{"compound": "Ca3Al2O6 (C3A)", "space_group": "P21, monoclinic", "method": "an optimally tuned hybrid", "calculated band gap [eV]": 7.35}
{"compound": "TiCu3Zn", "space_group": "Cmcm, orthorhombic", "method": "r2SCAN+rVV10", "calculated band gap [eV]": 0.00}
{"compound": "CuZn2InSe4", "space_group": "I-42m", "method": "an optimally tuned hybrid with spin-orbit coupling", "calculated band gap [eV]": 1.78}
{"compound": "MnCuAs (copper manganese arsenide)", "space_group": "Pnma, orthorhombic", "method": "DFT-HSE06", "calculated band gap [eV]": 0.37}
{"compound": "InSbTe3", "space_group": "R3m", "method": "DFT-HSE06", "calculated band gap [eV]": 0.00}
{"compound": "PdAlO2", "space_group": "R-3m, rhombohedral", "method": "DFT-r2SCAN", "calculated band gap [eV]": 0.00}
{"compound": "Ge2VO6", "space_group": "P42/mnm, tetragonal", "method": "r2SCAN+U", "calculated band gap [eV]": 1.73}
{"compound": "Zr3CuN", "space_group": "Cmcm, orthorhombic", "method": "DFT-HSE06", "calculated band gap [eV]": 0.00}